LiLa4NiO8 [Cmmm], (110) surface, ending in half a plane of Li over La, from the bulk band edges | HSE06 | E_vac − E_VBM: 4.46 eV
chalcopyrite silver gallium sulfide [#122], Ga vacancy defect | r2SCAN with HSE06 band edges (remark: further charges may be stable) | (+2/+1) defect level above the top of the valence band: 0.13 eV | (+2/+1) defect level below the bottom of the conduction band: 2.12 eV | (+1/0) defect level above the top of the valence band: 0.70 eV | (+1/0) defect level below the bottom of the conduction band: 1.55 eV | (-2/-3) defect level above the top of the valence band: 1.64 eV | (-2/-3) defect level below the bottom of the conduction band: 0.61 eV
Hf8C4N [R-3m], (10-11) surface, ending in 4 Hf over C2N and, on the other side, ending in 2 C over 4 Hf | r2SCAN | mean surface energy γ: 3.24 J m-2 | mean tensile surface stress τ (in-plane average): 0.3 N/m
gamma-Y2Si2O7 [P21/c] | r2SCAN with HSE06 band edges | p-type doping limit above the VBM: 1.34 eV | n-type doping limit below the CBM: 0.98 eV
CaAgP [P-62m], interstitial H | r2SCAN with HSE06 band edges | (+1/0) defect level above the top of the valence band: 0.15 eV | (+1/0) defect level below the bottom of the conduction band: 0.01 eV
beta-iron tetraphosphide [#15], (0 0 1) surface, outermost layer P, subsurface P and Fe | r2SCAN | mean surface energy γ: 1.01 J m-2 | mean tensile surface stress τ (in-plane average): 1.1 N/m
ZnSb2O4 (zinc antimonite) [#135], Al-for-Zn substitution, at the allowed chemical potentials that minimize its formation energy | r2SCAN with HSE06 band edges | defect formation energy at the valence band maximum (q = +1): -1.88 eV | defect formation energy at the valence band maximum (q = 0): 1.60 eV
polar orthorhombic hafnium oxide [#29], La-F pair (La_Hf–F_O) | r2SCAN | metastable (0/-1) defect level above the top of the valence band: 4.76 eV | metastable (-1/-2) defect level above the top of the valence band: 4.61 eV
BCu2GaSe4 [#82], (1 1 0) surface, outermost layer Se, subsurface CuGa, from the bulk band edges | HSE06 | E_vac − E_VBM: 5.61 eV
CuF6MgZn [#102], (0 0 1) surface, outermost layer ZnF2, subsurface MgF2, from the bulk band edges | r2SCAN | EA: 5.12 eV
delafossite CuLaO2 [#166], (01-12) surface, outermost layer O, subsurface LaCu, from the bulk band edges | HSE06 | E_vac − E_VBM: 5.30 eV
Sr2Cu3 [Cmcm], (010) surface, ending in Sr over Cu | r2SCAN | γ_surf: 0.35 J m-2
NiP2Zr [#129], (0 0 1) surface, outermost layer half a layer of P, subsurface Zr | r2SCAN | direction-averaged surface stress (tensile positive): 1.6 N/m
2H-tungsten ditelluride, F-for-Te substitution | r2SCAN+rVV10 with HSE06 band edges | (+1/0) defect level above the top of the valence band: 0.71 eV | (+1/0) defect level below the bottom of the conduction band: 0.53 eV
Na2AgAs [Cmcm], (100) surface, ending in Na over AgAs, from the bulk band edges | r2SCAN | EA: 1.77 eV
ordered Hf0.875Zr0.125O2 [#1], Er-for-Zr substitution, at the allowed chemical potentials that minimize its formation energy | r2SCAN with HSE06 band edges | defect formation energy at the valence band maximum (q = +1): 1.27 eV | defect formation energy at the valence band maximum (q = 0): 1.63 eV | defect formation energy at the valence band maximum (q = -1): 2.43 eV